1. bare Pt(111) surface, ordered monolayer of the amine C18H39N (R-NH2 → RNH2*, R = octadecyl), Γ = 5 molecules nm⁻², 1/cell: optB88-vdW on rev-vdW-DF2 geometries (remark: not checked against measurements; noisy by about 0.05 eV) work function of the unfunctionalized surface 5.99 eV